Computed values

vdW-DF-C09 gives carborundum (SiC) in Cm a density of states within about 0.2 eV of the Fermi level of 0.160 states/eV per atom.
GGA-PBE predicts that Ba2InVO6 in P4/mmm (on the lattice of Ba2InNbO6) has a density of states within about 0.2 eV of the Fermi level of 0.117 states/eV per atom.
DFT-LDA predicts that SnAsGe₂ in Pmm2 (at 2 GPa) (remark: doubtful) has a density of states within about 0.2 eV of the Fermi level of 0.370 states/eV per atom.
GGA-PBEsol predicts that NbZr₂N₃ in Immm has a density of states within about 0.2 eV of the Fermi level of 0.357 states/eV per atom.
PW91 predicts that Ni₃PtGe₄ in Pm (+0.5% biaxial strain in the (100) plane) has a density of states within about 0.2 eV of the Fermi level of 0.367 states/eV per atom.
r²SCAN gives BiSb₃Se₂Te₄ in Imm2 a density of states within about 0.2 eV of the Fermi level of 0.575 states/eV per atom.
GGA-PBE predicts that Zn₅Cd₃ in Pmm2 has a density of states within about 0.2 eV of the Fermi level of 0.259 states/eV per atom.
revPBE gives Ta3CN2 in Amm2 (+1% biaxial strain in the (010) plane) (remark: doubtful: the average over energy may be far from the value at the Fermi level itself, and can even change the other way) a density of states within about 0.2 eV of the Fermi level of 0.220 states/eV per atom.